Calculated properties

compound & space group & method & remark & result \\
\hline
La₃Sb₂Te & P3̄m1 & r²SCAN+SOC & - & ΔEf -1.68 eV atom⁻¹ \\
NiScMg & I4mm & optPBE-vdW & without LO-TO splitting & highest Γ-point phonon frequency 275 cm⁻¹ \\